formula  case  theory  remark  result
(Zn, Hf)-codoped w-AlN with Zn on 16.7% and Hf on 16.7% of cation sites  (0001) film at -3% biaxial strain, one quasi-random Al32Zn8Hf8N48 cell, uniform polarization reversal through the layered hexagonal structure  HSE06 on r²SCAN+rVV10 geometries  -  calculated energy gap (at the transition state) 3.20 eV
1L AgBiP₂Se₆ (CuInP₂S₆ prototype)  uniform polarization reversal at fixed lattice, starting with the dipole pointing up, s is the path length over all atoms  r²SCAN+rVV10  not checked against measurements  z of the mobile cation relative to the layer's middle at s = 0.06 Å 0.20 angstrom; z of the mobile cation relative to the layer's middle at s = 0.16 Å 0.14 angstrom; z of the mobile cation relative to the layer's middle at s = 0.25 Å 0.09 angstrom; z of the mobile cation relative to the layer's middle at s = 0.33 Å 0.04 angstrom; z of the mobile cation relative to the layer's middle at s = 0.41 Å 0.00 angstrom
N at the Σ3(111)[1-10] coherent twin boundary in fcc Ir  interstitial, 1.3 solute atoms per nm²  r²SCAN + Landauer transport  this method missed its lab check on pure metals' clean boundaries; may not be converged  impurity-induced excess boundary resistance (resistance × area) 0.0792 fΩ m²; AR 0.177 fΩ m²; R̄ 25.1 %; Landauer conductance per unit area 1.417 ×10¹⁵ S/m²
gas-phase silylation Ni(acac)2 + SiH₂Cl₂ → Ni(SiHCl₂)(acac) + Hacac  Hacac: acetylacetone (enol), acac: acetylacetonate  ωB97M-V//ωB97X-D3(BJ)  not checked against measurements; a ground state's spin is unsure  activation enthalpy at 298 K relative to the separated reactants on the singlet surface 141.4 kJ mol⁻¹